DFT results

| Formula | System | Method | Remark | Net Bader charge on the cluster [e] | Net Hirshfeld spin moment on the cluster [μB] | Adhesion energy against the free cluster frozen in this shape (positive if bound) [eV] |
|---|---|---|---|---|---|---|
| a 5-atom Ru cluster on α-cristobalite SiO2(101) with 4.9 NH2 per nm² | lowest heaped or upright form | r2SCAN+rVV10 | may include a change of the surface itself; an atom lies within the surface; the program warned about an electronic state; the surface is metastable, as it has a lower form | 0.06 | 0.0 | 3.71 |